Relaxed structures from a DFT study of Re at the coincidence interface of Cu(111) with Si-terminated 3C-SiC(111)

They can include metastable forms and reference structures, such as a clean host or a free molecule. Learned potentials proposed many of the starting structures, and made any amorphous part.

A periodic cell (C36Cu90ReSi36), relaxed in r2SCAN with the first 31 atoms held:
163
Lattice="8.8487 2.1895 0 -6.3205 6.5684 0 0 0 24.6907" pbc="T T T"
Si -6.311 6.565 21.035
Si -2.102 2.193 21.056
Si 0.854 2.906 21.062
Si 3.801 3.646 21.059
Si -4.214 4.379 21.062
Si -1.255 5.106 21.078
Si 1.691 5.828 21.056
Si -3.354 7.295 21.056
Si -0.404 8.031 21.062
C 4.23 1.941 21.624
C 2.111 4.128 21.624
C 5.064 4.869 21.624
C 1.278 1.195 21.674
C 7.186 2.686 21.674
C -0.829 3.401 21.689
C -2.945 5.589 21.689
C 0.008 6.327 21.689
C 2.941 7.057 21.674
Cu 1.317 2.078 23.549
Cu -1.25 2.238 23.498
Cu 6.401 2.279 23.549
Cu -0.014 4.308 23.487
Cu -2.566 4.429 23.487
Cu -3.741 6.535 23.498
Cu 1.226 6.544 23.498
Cu -6.311 6.565 23.499
Cu -1.185 6.579 23.487
Cu 3.686 6.581 23.549
Cu 3.895 2.175 23.578
Cu 2.481 4.3 23.578
Cu 5.029 4.463 23.578
Cu 0.032 1.428 0.909
Cu 2.593 1.434 0.91
Cu 5.14 1.434 0.902
Cu -1.239 3.627 0.882
Cu 1.295 3.595 0.907
Cu 3.84 3.625 0.922
Cu 6.36 3.639 0.913
Cu -5.003 5.829 0.901
Cu -2.465 5.832 0.879
Cu 0.057 5.79 0.882
Cu 2.569 5.794 0.913
Cu 5.093 5.84 0.911
Cu 1.327 7.99 0.901
Cu 1.356 0.682 2.972
Cu -2.441 2.878 2.975
Cu 0.078 2.868 2.971
Cu 2.617 2.866 2.98
Cu 5.151 2.871 2.979
Cu 7.674 2.869 2.974
Cu -3.697 5.074 2.965
Cu -1.173 5.059 2.961
Cu 1.352 5.052 2.968
Cu 3.883 5.066 2.984
Cu 0.103 7.244 2.965
Cu -2.424 7.253 2.962
Cu 2.624 7.251 2.968
Cu -1.138 2.119 5.044
Cu 1.393 2.112 5.035
Cu 3.928 2.118 5.035
Cu 6.45 2.116 5.037
Cu -2.396 4.314 5.039
Cu 0.133 4.303 5.04
Cu 2.66 4.299 5.034
Cu 5.183 4.31 5.039
Cu -6.189 6.499 5.032
Cu -3.647 6.507 5.028
Cu -1.122 6.501 5.033
Cu 1.405 6.487 5.029
Cu 3.931 6.505 5.031
Cu 0.17 1.367 7.092
Cu 2.716 1.372 7.112
Cu 5.227 1.374 7.124
Cu 1.45 3.533 7.113
Cu 3.964 3.544 7.123
Cu -1.094 3.557 7.103
Cu 6.471 3.554 7.112
Cu 0.18 5.74 7.099
Cu 2.711 5.73 7.084
Cu 5.228 5.746 7.1
Cu -4.872 5.759 7.076
Cu -2.339 5.766 7.109
Cu 1.431 7.93 7.079
Cu 1.473 0.628 9.133
Cu 7.782 2.806 9.121
Cu -3.569 5.01 9.13
Cu 1.485 4.964 9.14
Cu 2.749 7.181 9.103
Cu -2.327 2.812 9.165
Cu 0.208 2.794 9.163
Cu -1.042 4.988 9.167
Cu 4.012 4.993 9.162
Cu -2.295 7.204 9.236
Cu 0.223 7.165 9.151
Cu 2.773 2.782 9.254
Cu 5.255 2.802 9.253
Cu -6.106 6.447 11.133
Cu 6.612 1.991 11.213
Cu -1.051 2.054 11.232
Cu 1.551 6.387 11.157
Cu -3.61 6.455 11.195
Cu 4.073 6.469 11.168
Cu 1.46 2.103 11.278
Cu 0.25 4.219 11.276
Cu -2.28 4.27 11.26
Cu 2.812 4.281 11.268
Cu 5.368 4.278 11.32
Cu -1.013 6.344 11.279
Re 4.088 2.016 11.636
Si -2.119 2.214 13.448
Si 8.816 2.2 13.443
Si -4.227 4.403 13.447
Si -1.281 5.113 13.435
Si 1.673 5.856 13.443
Si 2.891 0.733 13.464
Si 5.88 1.465 13.456
Si 0.808 2.947 13.453
Si 3.76 3.703 13.478
C 1.224 1.234 14.11
C 4.181 1.966 14.051
C 7.135 2.692 14.102
C -0.867 3.424 14.132
C 2.075 4.16 14.123
C 5.042 4.891 14.114
C -2.964 5.612 14.109
C -0.02 6.337 14.1
C 2.933 7.072 14.111
Si 1.241 1.227 16.001
Si 4.194 1.96 15.993
Si 7.149 2.684 15.997
Si -0.859 3.418 16.016
Si 2.09 4.155 16.012
Si 5.044 4.882 16.009
Si -2.965 5.606 16.002
Si -0.011 6.335 15.999
Si 2.938 7.067 16
C -0.439 1.711 16.631
C 2.515 2.442 16.617
C 5.461 3.169 16.615
C -2.542 3.907 16.642
C 0.406 4.635 16.641
C 3.359 5.365 16.635
C -4.648 6.094 16.627
C -1.698 6.829 16.617
C 1.252 7.551 16.625
Si -0.427 1.707 18.522
Si 2.527 2.435 18.526
Si 5.472 3.167 18.525
Si -2.535 3.901 18.537
Si 0.416 4.626 18.536
Si 3.366 5.358 18.53
Si -4.639 6.086 18.52
Si -1.687 6.821 18.529
Si 1.26 7.545 18.519
C -0.003 0.003 19.142
C 2.947 0.729 19.147
C 5.903 1.465 19.149
C -2.107 2.194 19.148
C 0.839 2.916 19.15
C 3.789 3.653 19.141
C -4.222 4.389 19.155
C -1.267 5.116 19.166
C 1.679 5.847 19.152

A periodic cell (C36Cu90ReSi36), relaxed in r2SCAN with the first 31 atoms held:
163
Lattice="8.8487 2.1895 0 -6.3205 6.5684 0 0 0 24.6907" pbc="T T T"
Si -6.311 6.565 21.035
Si -2.102 2.193 21.056
Si 0.854 2.906 21.062
Si 3.801 3.646 21.059
Si -4.214 4.379 21.062
Si -1.255 5.106 21.078
Si 1.691 5.828 21.056
Si -3.354 7.295 21.056
Si -0.404 8.031 21.062
C 4.23 1.941 21.624
C 2.111 4.128 21.624
C 5.064 4.869 21.624
C 1.278 1.195 21.674
C 7.186 2.686 21.674
C -0.829 3.401 21.689
C -2.945 5.589 21.689
C 0.008 6.327 21.689
C 2.941 7.057 21.674
Cu 1.317 2.078 23.549
Cu -1.25 2.238 23.498
Cu 6.401 2.279 23.549
Cu -0.014 4.308 23.487
Cu -2.566 4.429 23.487
Cu -3.741 6.535 23.498
Cu 1.226 6.544 23.498
Cu -6.311 6.565 23.499
Cu -1.185 6.579 23.487
Cu 3.686 6.581 23.549
Cu 3.895 2.175 23.578
Cu 2.481 4.3 23.578
Cu 5.029 4.463 23.578
Cu -0.005 1.367 0.903
Cu 2.561 1.375 0.911
Cu 5.1 1.377 0.904
Cu 1.262 3.536 0.903
Cu -1.273 3.568 0.884
Cu 3.804 3.566 0.921
Cu 6.321 3.582 0.92
Cu 0.023 5.732 0.872
Cu 2.539 5.737 0.917
Cu -5.038 5.769 0.911
Cu -2.501 5.772 0.884
Cu 5.058 5.785 0.914
Cu 1.292 7.931 0.9
Cu 1.289 0.57 2.975
Cu 0.011 2.748 2.965
Cu -2.512 2.765 2.98
Cu 2.548 2.753 2.981
Cu 5.079 2.758 2.983
Cu 7.605 2.752 2.973
Cu -1.241 4.946 2.954
Cu 1.282 4.938 2.964
Cu -3.767 4.96 2.982
Cu 3.816 4.951 2.985
Cu -2.495 7.137 2.971
Cu 0.03 7.128 2.957
Cu 2.554 7.136 2.975
Cu -1.238 1.944 5.04
Cu 1.293 1.946 5.04
Cu 3.819 1.947 5.043
Cu 6.346 1.945 5.031
Cu -2.492 4.143 5.046
Cu 0.027 4.125 5.027
Cu 2.553 4.136 5.032
Cu 5.081 4.139 5.05
Cu -3.751 6.338 5.047
Cu -1.224 6.321 5.03
Cu 1.297 6.322 5.023
Cu 3.824 6.333 5.04
Cu 2.564 8.522 5.035
Cu 0.044 1.142 7.115
Cu 2.565 1.149 7.142
Cu -1.217 3.312 7.123
Cu 1.301 3.31 7.115
Cu 3.805 3.323 7.121
Cu 6.349 3.332 7.098
Cu -5.006 5.538 7.101
Cu -2.48 5.527 7.115
Cu 0.046 5.5 7.083
Cu 2.566 5.512 7.084
Cu 5.091 5.525 7.103
Cu -1.232 7.708 7.098
Cu 1.306 7.712 7.068
Cu 7.605 2.53 9.126
Cu 1.321 4.692 9.141
Cu 0.059 6.892 9.112
Cu 2.581 6.903 9.103
Cu 1.322 0.334 9.219
Cu 0.067 2.487 9.244
Cu 5.078 2.54 9.15
Cu -3.729 4.72 9.154
Cu -1.203 4.698 9.162
Cu 3.824 4.716 9.163
Cu 6.351 4.719 9.171
Cu -2.463 6.909 9.195
Cu 2.546 2.5 9.294
Cu 6.32 1.706 11.147
Cu 1.362 6.089 11.143
Cu 2.484 8.27 11.142
Cu -1.287 1.756 11.245
Cu 0.099 3.917 11.25
Cu -1.161 6.063 11.215
Cu 3.874 6.144 11.204
Cu 3.88 1.707 11.331
Cu -2.448 3.911 11.293
Cu 2.626 3.933 11.34
Cu 5.085 3.938 11.28
Cu -3.702 6.021 11.277
Re 1.279 1.575 11.631
Si -0.009 0.097 13.441
Si 5.902 1.519 13.443
Si -2.11 2.273 13.442
Si -4.192 4.446 13.432
Si -1.26 5.188 13.44
Si 1.704 5.929 13.444
Si 2.964 0.816 13.466
Si 0.831 3.08 13.494
Si 3.811 3.726 13.47
C 1.264 1.325 14.045
C 4.227 2.019 14.12
C 7.162 2.751 14.097
C -0.858 3.497 14.131
C 2.127 4.238 14.133
C 5.066 4.942 14.131
C -2.946 5.677 14.103
C 0.012 6.394 14.113
C 2.97 7.149 14.086
Si 1.27 1.29 15.987
Si 4.227 1.999 16.013
Si 7.167 2.73 15.993
Si -0.844 3.474 16.015
Si 2.121 4.206 16.02
Si 5.065 4.923 16.018
Si -2.941 5.657 16.002
Si 0.01 6.378 16.004
Si 2.96 7.118 15.988
C -0.414 1.758 16.61
C 2.535 2.487 16.62
C 5.489 3.215 16.635
C -2.525 3.954 16.643
C 0.43 4.675 16.643
C 3.382 5.418 16.638
C -4.63 6.152 16.605
C -1.674 6.862 16.638
C 1.275 7.595 16.622
Si -0.411 1.733 18.516
Si 2.536 2.46 18.527
Si 5.488 3.193 18.53
Si -2.523 3.928 18.538
Si 0.429 4.651 18.538
Si 3.378 5.387 18.532
Si -4.628 6.118 18.515
Si -1.672 6.841 18.535
Si 1.272 7.571 18.518
C 0.008 0.027 19.137
C 2.957 0.751 19.147
C -2.092 2.219 19.147
C 3.8 3.677 19.14
C 5.916 1.487 19.153
C 0.849 2.938 19.151
C -4.211 4.417 19.152
C -1.255 5.136 19.171
C 1.689 5.87 19.153

A periodic cell (C36Cu90ReSi36), relaxed in r2SCAN with the first 31 atoms held:
163
Lattice="8.8487 2.1895 0 -6.3205 6.5684 0 0 0 24.6907" pbc="T T T"
Si -6.311 6.565 21.035
Si -2.102 2.193 21.056
Si 0.854 2.906 21.062
Si 3.801 3.646 21.059
Si -4.214 4.379 21.062
Si -1.255 5.106 21.078
Si 1.691 5.828 21.056
Si -3.354 7.295 21.056
Si -0.404 8.031 21.062
C 4.23 1.941 21.624
C 2.111 4.128 21.624
C 5.064 4.869 21.624
C 1.278 1.195 21.674
C 7.186 2.686 21.674
C -0.829 3.401 21.689
C -2.945 5.589 21.689
C 0.008 6.327 21.689
C 2.941 7.057 21.674
Cu 1.317 2.078 23.549
Cu -1.25 2.238 23.498
Cu 6.401 2.279 23.549
Cu -0.014 4.308 23.487
Cu -2.566 4.429 23.487
Cu -3.741 6.535 23.498
Cu 1.226 6.544 23.498
Cu -6.311 6.565 23.499
Cu -1.185 6.579 23.487
Cu 3.686 6.581 23.549
Cu 3.895 2.175 23.578
Cu 2.481 4.3 23.578
Cu 5.029 4.463 23.578
Cu -0.092 1.37 0.901
Cu 2.473 1.373 0.916
Cu 5.012 1.374 0.905
Cu 1.178 3.539 0.9
Cu -1.361 3.569 0.879
Cu 3.718 3.57 0.923
Cu 6.232 3.582 0.918
Cu -0.062 5.735 0.875
Cu 2.448 5.744 0.909
Cu -5.125 5.774 0.913
Cu -2.586 5.772 0.888
Cu 4.967 5.788 0.915
Cu 1.201 7.935 0.907
Cu 1.114 0.576 2.983
Cu -0.156 2.755 2.964
Cu 2.379 2.758 2.984
Cu 4.909 2.761 2.977
Cu 7.435 2.759 2.974
Cu -1.41 4.946 2.955
Cu 1.113 4.941 2.964
Cu -3.94 4.965 2.986
Cu 3.641 4.959 2.981
Cu 6.166 4.958 2.976
Cu -2.668 7.139 2.973
Cu -0.142 7.13 2.958
Cu 2.382 7.142 2.974
Cu 6.098 1.95 5.023
Cu -1.491 1.959 5.037
Cu 1.042 1.96 5.048
Cu 3.575 1.953 5.039
Cu -2.749 4.145 5.046
Cu -0.223 4.134 5.036
Cu 2.3 4.146 5.036
Cu 4.821 4.149 5.033
Cu -1.482 6.32 5.03
Cu 1.038 6.328 5.023
Cu 3.564 6.34 5.046
Cu 2.305 8.527 5.04
Cu -4.008 6.342 5.053
Cu -0.297 1.164 7.104
Cu 2.237 1.16 7.12
Cu -1.559 3.334 7.129
Cu 0.964 3.339 7.139
Cu 3.481 3.342 7.103
Cu 6.015 3.343 7.07
Cu -2.815 5.516 7.13
Cu -0.297 5.5 7.108
Cu 2.205 5.522 7.109
Cu 4.745 5.536 7.1
Cu -1.555 7.702 7.084
Cu 0.964 7.708 7.074
Cu 3.494 7.728 7.1
Cu 0.912 0.361 9.15
Cu 4.691 2.529 9.121
Cu 7.211 2.528 9.099
Cu 5.911 4.726 9.137
Cu -0.357 6.883 9.125
Cu 2.145 6.915 9.146
Cu -0.372 2.525 9.234
Cu 2.169 2.546 9.21
Cu -4.18 4.741 9.169
Cu -1.632 4.684 9.245
Cu 3.388 4.746 9.156
Cu -2.878 6.915 9.167
Cu 0.851 4.68 9.281
Cu 5.907 1.7 11.129
Cu 4.54 3.898 11.174
Cu 7.032 3.881 11.155
Cu -1.659 6.119 11.221
Cu 2.119 8.358 11.166
Cu 0.856 1.676 11.3
Cu 3.39 1.706 11.255
Cu -3.08 3.948 11.258
Cu -4.194 6.134 11.279
Cu 0.869 6.122 11.276
Cu 3.329 6.16 11.282
Cu 2.097 3.919 11.384
Re -0.566 3.788 11.637
Si 0.077 0.054 13.437
Si 3.009 0.788 13.446
Si 5.972 1.535 13.444
Si -2.032 2.278 13.439
Si 3.865 3.696 13.447
Si -4.149 4.444 13.431
Si 0.949 2.995 13.489
Si -1.197 5.254 13.489
Si 1.76 5.899 13.471
C -0.766 3.501 14.05
C 1.327 1.28 14.11
C 4.281 2 14.115
C 7.241 2.757 14.087
C 2.198 4.202 14.136
C 5.13 4.929 14.092
C -2.895 5.664 14.121
C 0.082 6.419 14.144
C 3.022 7.115 14.121
Si 1.317 1.266 16.004
Si 4.267 1.99 16.007
Si 7.218 2.732 15.989
Si -0.782 3.473 15.993
Si 2.173 4.182 16.024
Si 5.113 4.911 15.996
Si -2.901 5.651 16.01
Si 0.061 6.389 16.022
Si 3.006 7.102 16.009
C -0.372 1.764 16.608
C 2.58 2.473 16.638
C 5.532 3.207 16.625
C -2.471 3.94 16.616
C 0.477 4.672 16.629
C 3.43 5.399 16.637
C -4.587 6.131 16.633
C -1.633 6.856 16.643
C 1.322 7.6 16.634
Si -0.389 1.736 18.516
Si 2.564 2.455 18.533
Si 5.513 3.189 18.526
Si -2.493 3.92 18.529
Si 0.455 4.645 18.535
Si 3.407 5.377 18.532
Si -4.601 6.109 18.524
Si -1.649 6.838 18.538
Si 1.299 7.573 18.524
C 0.032 0.029 19.14
C -2.071 2.215 19.146
C 3.825 3.67 19.144
C 1.713 5.867 19.147
C 2.981 0.746 19.154
C 5.937 1.485 19.154
C 0.872 2.936 19.151
C -4.184 4.407 19.15
C -1.232 5.13 19.166

A periodic cell (C36Cu90ReSi36), relaxed in r2SCAN with the first 31 atoms held:
163
Lattice="8.8487 2.1895 0 -6.3205 6.5684 0 0 0 24.6907" pbc="T T T"
Si -6.311 6.565 21.035
Si -2.102 2.193 21.056
Si 0.854 2.906 21.062
Si 3.801 3.646 21.059
Si -4.214 4.379 21.062
Si -1.255 5.106 21.078
Si 1.691 5.828 21.056
Si -3.354 7.295 21.056
Si -0.404 8.031 21.062
C 4.23 1.941 21.624
C 2.111 4.128 21.624
C 5.064 4.869 21.624
C 1.278 1.195 21.674
C 7.186 2.686 21.674
C -0.829 3.401 21.689
C -2.945 5.589 21.689
C 0.008 6.327 21.689
C 2.941 7.057 21.674
Cu 1.317 2.078 23.549
Cu -1.25 2.238 23.498
Cu 6.401 2.279 23.549
Cu -0.014 4.308 23.487
Cu -2.566 4.429 23.487
Cu -3.741 6.535 23.498
Cu 1.226 6.544 23.498
Cu -6.311 6.565 23.499
Cu -1.185 6.579 23.487
Cu 3.686 6.581 23.549
Cu 3.895 2.175 23.578
Cu 2.481 4.3 23.578
Cu 5.029 4.463 23.578
Cu -0.011 1.454 0.896
Cu 2.558 1.459 0.908
Cu 5.099 1.456 0.902
Cu -1.279 3.649 0.875
Cu 1.255 3.619 0.902
Cu 3.802 3.647 0.92
Cu 6.319 3.663 0.908
Cu 0.018 5.815 0.874
Cu 2.529 5.819 0.908
Cu -5.04 5.857 0.895
Cu -2.504 5.855 0.875
Cu 5.05 5.866 0.902
Cu 1.287 8.011 0.896
Cu -1.249 5.109 2.941
Cu 1.274 0.737 2.956
Cu -2.524 2.925 2.959
Cu 0.002 2.916 2.957
Cu 2.543 2.915 2.974
Cu 5.074 2.921 2.974
Cu 7.595 2.912 2.955
Cu -3.775 5.122 2.955
Cu 1.278 5.099 2.959
Cu 3.803 5.112 2.974
Cu -2.504 7.303 2.958
Cu 0.025 7.29 2.955
Cu 2.552 7.3 2.955
Cu -1.258 2.185 5.009
Cu 1.275 2.191 5.023
Cu 3.814 2.192 5.032
Cu 6.34 2.184 5.022
Cu -2.513 4.382 5.013
Cu 0.015 4.375 5.015
Cu 2.546 4.373 5.031
Cu 5.069 4.38 5.031
Cu -6.302 6.568 5.01
Cu -3.773 6.58 5.008
Cu -1.24 6.568 5.014
Cu 1.293 6.561 5.008
Cu 3.815 6.572 5.02
Cu 0.005 1.454 7.06
Cu 2.55 1.473 7.082
Cu 5.086 1.464 7.091
Cu -1.254 3.636 7.073
Cu 1.284 3.636 7.092
Cu 3.812 3.646 7.119
Cu 6.325 3.642 7.082
Cu -5.032 5.849 7.059
Cu 0.036 5.835 7.072
Cu 2.56 5.826 7.081
Cu 5.066 5.84 7.091
Cu -2.514 5.851 7.072
Cu 1.293 8.016 7.06
Cu 1.286 0.735 9.107
Cu 7.598 2.915 9.109
Cu 2.555 7.292 9.107
Cu -2.543 2.902 9.158
Cu 0.019 2.888 9.152
Cu 2.557 2.921 9.192
Cu 5.071 2.923 9.193
Cu -3.795 5.124 9.15
Re -1.243 5.108 9.169
Cu 1.317 5.084 9.157
Cu 3.813 5.099 9.192
Cu -2.502 7.337 9.156
Cu 0.048 7.31 9.151
Cu -6.3 6.567 11.12
Cu 6.352 2.144 11.227
Cu -1.307 2.162 11.194
Cu 1.242 2.201 11.226
Cu 1.341 6.524 11.191
Cu -3.763 6.638 11.19
Cu 3.848 6.599 11.223
Cu 0.024 4.339 11.278
Cu -2.54 4.397 11.278
Cu -1.21 6.59 11.277
Cu 3.806 2.199 11.374
Cu 2.562 4.38 11.371
Cu 5.074 4.368 11.374
Si 2.942 0.739 13.446
Si 0.842 2.947 13.447
Si -4.174 4.37 13.448
Si 6.749 4.356 13.446
Si 1.714 5.843 13.445
Si -6.311 6.565 13.448
Si -0.433 8.001 13.447
Si 3.801 3.647 13.493
Si -1.255 5.105 13.464
C 1.26 1.23 14.103
C 4.214 1.94 14.125
C 7.164 2.653 14.103
C -0.848 3.403 14.111
C 2.117 4.142 14.126
C 5.073 4.857 14.125
C -2.933 5.605 14.111
C 0.016 6.31 14.111
C 2.979 7.055 14.104
Si 1.268 1.221 15.998
Si 4.218 1.944 16.018
Si 7.168 2.665 15.998
Si -0.839 3.403 16.01
Si 2.119 4.136 16.019
Si 5.067 4.858 16.019
Si -2.938 5.598 16.01
Si 0.012 6.317 16.01
Si 2.968 7.052 15.998
C -0.419 1.697 16.625
C 2.533 2.43 16.639
C 5.488 3.156 16.639
C -2.521 3.894 16.64
C 0.428 4.615 16.64
C 3.383 5.352 16.639
C -4.625 6.086 16.625
C -1.672 6.808 16.64
C 1.278 7.534 16.625
Si -0.415 1.7 18.52
Si 2.537 2.428 18.533
Si 5.488 3.16 18.533
Si -2.522 3.893 18.538
Si 0.429 4.615 18.538
Si 3.379 5.35 18.533
Si -4.625 6.081 18.52
Si -1.672 6.809 18.538
Si 1.274 7.536 18.52
C 3.801 3.646 19.147
C -6.311 6.565 19.141
C -2.093 2.189 19.153
C 0.848 2.908 19.155
C -4.21 4.383 19.155
C -1.255 5.106 19.17
C 1.69 5.838 19.153
C -3.362 7.29 19.153
C -0.404 8.026 19.155

A periodic cell (C36Cu90ReSi36), relaxed in r2SCAN with the first 31 atoms held:
163
Lattice="8.8487 2.1895 0 -6.3205 6.5684 0 0 0 24.6907" pbc="T T T"
Si -6.311 6.565 21.035
Si -2.102 2.193 21.056
Si 0.854 2.906 21.062
Si 3.801 3.646 21.059
Si -4.214 4.379 21.062
Si -1.255 5.106 21.078
Si 1.691 5.828 21.056
Si -3.354 7.295 21.056
Si -0.404 8.031 21.062
C 4.23 1.941 21.624
C 2.111 4.128 21.624
C 5.064 4.869 21.624
C 1.278 1.195 21.674
C 7.186 2.686 21.674
C -0.829 3.401 21.689
C -2.945 5.589 21.689
C 0.008 6.327 21.689
C 2.941 7.057 21.674
Cu 1.317 2.078 23.549
Cu -1.25 2.238 23.498
Cu 6.401 2.279 23.549
Cu -0.014 4.308 23.487
Cu -2.566 4.429 23.487
Cu -3.741 6.535 23.498
Cu 1.226 6.544 23.498
Cu -6.311 6.565 23.499
Cu -1.185 6.579 23.487
Cu 3.686 6.581 23.549
Cu 3.895 2.175 23.578
Cu 2.481 4.3 23.578
Cu 5.029 4.463 23.578
Cu -0.006 1.458 0.898
Cu 2.559 1.466 0.908
Cu 5.101 1.464 0.902
Cu 1.259 3.626 0.9
Cu -1.277 3.658 0.873
Cu 3.804 3.654 0.916
Cu 6.322 3.67 0.907
Cu 0.02 5.821 0.874
Cu 2.531 5.823 0.905
Cu -5.042 5.863 0.894
Cu -2.501 5.863 0.875
Cu 5.056 5.874 0.897
Cu 1.288 8.021 0.899
Cu 0.007 2.93 2.949
Cu -1.247 5.125 2.945
Cu 1.283 0.746 2.959
Cu -2.516 2.942 2.955
Cu 2.549 2.93 2.968
Cu 5.079 2.932 2.971
Cu 7.6 2.93 2.959
Cu -3.774 5.139 2.951
Cu 1.282 5.113 2.958
Cu 3.816 5.128 2.963
Cu -2.496 7.313 2.962
Cu 0.028 7.304 2.958
Cu 2.549 7.307 2.954
Cu 0.023 0.013 5.004
Cu -1.249 2.21 5.008
Cu 1.287 2.208 5.007
Cu 3.823 2.211 5.028
Cu 6.347 2.204 5.023
Cu -2.511 4.409 5.013
Cu 0.021 4.395 5.011
Cu 2.563 4.395 5.01
Cu 5.081 4.403 5.022
Cu -3.763 6.596 5.019
Cu -1.234 6.588 5.031
Cu 1.29 6.575 5.02
Cu 3.816 6.591 5.014
Cu 0.019 1.472 7.043
Cu 2.567 1.49 7.078
Cu 5.094 1.489 7.103
Cu -1.255 3.683 7.071
Cu 1.312 3.674 7.059
Cu 3.835 3.675 7.1
Cu 6.34 3.674 7.076
Cu 2.565 5.849 7.078
Cu -5.028 5.864 7.057
Cu -2.499 5.878 7.091
Cu 0.032 5.853 7.092
Cu 5.076 5.873 7.083
Cu 1.29 8.034 7.062
Cu 1.317 0.753 9.113
Re 0.031 2.934 9.144
Cu 7.592 2.92 9.107
Cu -3.764 5.155 9.138
Cu 2.571 7.327 9.109
Cu -2.547 2.959 9.151
Cu 2.594 2.958 9.177
Cu 5.091 2.959 9.191
Cu 1.306 5.144 9.168
Cu 3.814 5.142 9.176
Cu -1.258 5.158 9.172
Cu 0.039 7.317 9.153
Cu -2.474 7.353 9.166
Cu 0.02 0.051 11.127
Cu -1.335 2.201 11.187
Cu 6.337 2.174 11.235
Cu 1.279 2.256 11.243
Cu 1.346 6.586 11.207
Cu 3.866 6.647 11.209
Cu -3.76 6.669 11.186
Cu -0.019 4.43 11.263
Cu -2.515 4.45 11.275
Cu -1.219 6.612 11.291
Cu 3.805 2.237 11.362
Cu 2.557 4.438 11.354
Cu 5.061 4.418 11.366
Si 2.94 0.734 13.448
Si 6.749 4.346 13.44
Si -1.249 5.107 13.427
Si 2.531 8.736 13.444
Si 0.847 2.925 13.488
Si 3.795 3.647 13.473
Si -4.176 4.369 13.451
Si 1.7 5.834 13.453
Si -0.423 7.996 13.467
C 1.256 1.211 14.113
C 4.215 1.938 14.113
C 7.166 2.649 14.114
C -0.844 3.396 14.102
C 2.113 4.134 14.127
C 5.071 4.854 14.114
C -2.934 5.601 14.107
C 0.013 6.309 14.129
C 2.975 7.04 14.105
Si 1.264 1.212 16.008
Si 4.218 1.939 16.015
Si 7.168 2.66 16.003
Si -0.839 3.399 16.005
Si 2.115 4.132 16.024
Si 5.066 4.855 16.012
Si -2.939 5.595 16.003
Si 0.01 6.316 16.015
Si 2.964 7.046 16
C -0.421 1.695 16.628
C 2.532 2.425 16.637
C 5.486 3.153 16.636
C -2.522 3.89 16.633
C 0.425 4.612 16.641
C 3.382 5.346 16.638
C -4.626 6.078 16.628
C -1.676 6.806 16.64
C 1.278 7.531 16.632
Si -0.416 1.698 18.522
Si 2.536 2.425 18.533
Si 5.486 3.158 18.532
Si -2.522 3.891 18.534
Si 0.427 4.613 18.538
Si 3.378 5.347 18.533
Si -4.626 6.077 18.521
Si -1.674 6.807 18.537
Si 1.274 7.534 18.523
C 3.8 3.643 19.147
C -6.312 6.563 19.143
C -2.095 2.187 19.151
C 0.847 2.906 19.155
C -4.21 4.38 19.154
C -1.256 5.104 19.17
C 1.689 5.836 19.153
C -3.363 7.288 19.153
C -0.405 8.024 19.155
